formula	system	theory	remark	¹⁷O quadrupolar coupling constant C_Q [MHz]
amorphous oxide with a metal composition of In:Ga:Zn = 2:1:3	O atom (bonded to 3 In and 1 Zn; 3.64 Å from the defect) at an O vacancy (charge 0; the missing O was bonded to 1 In, 2 Ga and 1 Zn; nearest metals Ga at 1.5 Å, In at 1.9 Å, Zn at 2.0 Å, Ga at 2.4 Å and In at 3.2 Å)	LAK on r²SCAN geometries	such values missed their lab check; a learned potential made the glass	2.74